HfZrO4 in Pc, vacancy of Zr, polar orthorhombic phase, Hf and Zr in alternate (001) planes, charge -1, spin 1/2, about C1 symmetry, nucleus: Zr with 7 O at 2.09 to 2.32 Å, 2.98 Å from the atom with the most spin / HSE (remark: the state is in doubt; the isotropic part is numerically unsure by about 3 MHz; the isotropic part lacks core polarization) / smallest-magnitude principal value of the ⁹¹Zr hyperfine tensor: -14.5 MHz / intermediate-magnitude principal value of the ⁹¹Zr hyperfine tensor: -14.9 MHz / ⁹¹Zr hyperfine interaction tensor eigenvalue of greatest magnitude: -27.1 MHz
monoclinic ZrO2 in P21/c, interstitial F next to interstitial H, charge -1, spin 1/2, about C1 symmetry, nucleus: Zr with 7 O at 2.08 to 2.27 Å, 3.24 Å from the atom with the most spin / HSE (remark: hardly checked against measurements for such a metal; this charge is never the stable one; much of the isotropic part may be the PAW potential's error; the isotropic part is numerically unsure by about 3 MHz; the orbital term is left out, and may be large; the isotropic part lacks core polarization) / smallest-magnitude principal value of the ⁹¹Zr hyperfine tensor: 15.2 MHz / intermediate-magnitude principal value of the ⁹¹Zr hyperfine tensor: 29.4 MHz / ⁹¹Zr hyperfine interaction tensor eigenvalue of greatest magnitude: 33.1 MHz